Computed values

compound, symmetry, theory, static relative permittivity, measured
Nd4Ni3O8, I4/mmm, r²SCAN+U and PBEsol+U, 25.7, -
MgV2O6, C2/m, r²SCAN, 11.3, -
BaAl4O7, Pnma, r²SCAN, 13.2, -
β-Li2BeSiO4, -, r²SCAN, 6.1, -
CrHfNbO6, P42nm, r²SCAN+U and HSE06, 27.9, -
Ba2Cr2Ti4O13, C2/m, r²SCAN+U and HSE06, 22.0, -
arsenopyrite-type FeAsSe, -, r²SCAN, 33.5, -
LaAuO2, Immm, r²SCAN, 12.1, -
Cs3CdI5, Pnma, r²SCAN and r²SCAN+rVV10, 6.4, -
Gd3Ga5O12, Ia-3d, r²SCAN and HSE06, 12.8, "static permittivity = 12.08 (garnet, single crystal, 298 K)"
SrAl2S4, Fddd, r²SCAN, 7.9, -
Ba4Ta2WO12, R3m, r²SCAN, 53.8, -